Computed values

r²SCAN+rVV10 predicts that CH4 adsorbed on the clean GaP(110) surface (0.80 intact molecules per nm²) has a smallest interatomic distance between non-bonded adsorbate H and surface Ga atoms of 2.59 Å and a largest C-H bond length change upon adsorption of 0.008 Å.